Computed values

Sb5O7I [P21/c, #14] was studied in DFT-PBE, where its lattice constant a equals 7.100 Å, its lattice constant b equals 13.308 Å, its lattice constant c equals 13.901 Å and its cell angle β equals 122.38 degrees.